Calculated properties

formula  symmetry  case  functional  remark  highest optical phonon frequency at Γ [cm-1]
cubic copper selenophosphate  No. 215  ε_biax = +1% in the (001) plane, all other strains zero  DFT-PBEsol  without LO-TO splitting  299
tetragonal Ti₂ZrRh  No. 123  -  PET-OMat-S (machine-learned potential)  without LO-TO splitting  241